Compound & Symmetry & System & Theory & Remark & Result \\
\hline
Al1 Ir6 Zr1 & P4/mmm & -1% uniaxial strain along [001] & r²SCAN & - & electronic DOS in a window of about ±0.2 eV centered on the Fermi energy 0.780 states/eV per atom; strain energy 1.012 meV per atom; σ (uniaxial, tension positive) -2.246 GPa \\
Ge1 Mn8 & I4/mmm & - & GGA-PBEsol & - & electronic DOS in a window of about ±0.2 eV centered on the Fermi energy 1.219 states/eV per atom; VRH shear modulus G 110.0 GPa; Young's modulus E in the Hill approximation 290.9 GPa; elastic tensor component C11 420.2 GPa; elastic tensor component C12 162.2 GPa; elastic tensor component C13 231.5 GPa \\
ordered Hg₀.₅Zn₀.₅S₀.₅Se₀.₅ & P2/m & on the lattice of CdZnSSe & HSE & - & electronic DOS in a window of about ±0.2 eV centered on the Fermi energy 0.206 states/eV per atom \\
Au2 In1 Sb1 & P4/mmm & - & LDA & - & electronic DOS in a window of about ±0.2 eV centered on the Fermi energy 0.407 states/eV per atom; mean magnitude of the group velocity on the Fermi surface 10.52 10⁵ m/s \\
MgAuP & P63/mmc & at 12 GPa & vdW-DF2 & - & electronic DOS in a window of about ±0.2 eV centered on the Fermi energy 0.182 states/eV per atom \\
La1 Pd5 & F4̄3m & on the lattice of LaCu5 & vdW-DF-cx & - & electronic DOS in a window of about ±0.2 eV centered on the Fermi energy 0.737 states/eV per atom \\
Al1 C3 Hf5 Ta1 & P3m1 & - & r²SCAN+rVV10 & - & electronic DOS in a window of about ±0.2 eV centered on the Fermi energy 0.502 states/eV per atom \\
C4 Si1 Ti1 W2 & P3m1 & - & HSE & - & electronic DOS in a window of about ±0.2 eV centered on the Fermi energy 0.359 states/eV per atom \\
HgPt5Pd2 & I4/mmm & - & SOGGA11 & - & electronic DOS in a window of about ±0.2 eV centered on the Fermi energy 1.305 states/eV per atom \\
ordered TiP₀.₅Sb₀.₅ & P6₃/mmc & - & HSE & - & electronic DOS in a window of about ±0.2 eV centered on the Fermi energy 0.273 states/eV per atom \\
InCrFBrCl & Pmm2 & spins ferromagnetic & GGA-PBEsol & - & electronic DOS in a window of about ±0.2 eV centered on the Fermi energy 0.169 states/eV per atom; spin polarization near the Fermi level 99.45 %; largest local magnetic moment (spin contribution) 3.436 Bohr magnetons \\
Ni2 Pt1 Ti1 & P4/mmm & - & HSE & doubtful: the average over energy may be far from the value at the Fermi level itself, and can even change the other way & electronic DOS in a window of about ±0.2 eV centered on the Fermi energy 0.174 states/eV per atom \\
Ba2IrPdO6 & Fm-3m & on the lattice of Ba2IrNiO6 & PBEsol+SOC & - & electronic DOS in a window of about ±0.2 eV centered on the Fermi energy 0.758 states/eV per atom \\
Co1 Fe3 Pt4 & P4/mmm & - & GGA-PBEsol & - & electronic DOS in a window of about ±0.2 eV centered on the Fermi energy 0.785 states/eV per atom; spin polarization near the Fermi level -47.22 %; largest local magnetic moment (spin contribution) 2.840 Bohr magnetons \\
Ag2 S3 & R3̄m & - & HSE06+D3(BJ) & - & electronic DOS in a window of about ±0.2 eV centered on the Fermi energy 0.282 states/eV per atom \\
ordered BaZnGe₀.₅Sn₀.₅ & P6̄m2 & - & r²SCAN & - & electronic DOS in a window of about ±0.2 eV centered on the Fermi energy 0.220 states/eV per atom \\